DFT results

trigonal Al2Co6Ni3Ir (P3m1, trigonal) was studied in AM05, where its net moment equals 0.82 μB/atom.
Within PBEsol, hexagonal Co2Cu3Mo (P-6m2, hexagonal) (lattice fixed to that of MoRu3Co2) is found to have a net moment of 0.59 μB/atom.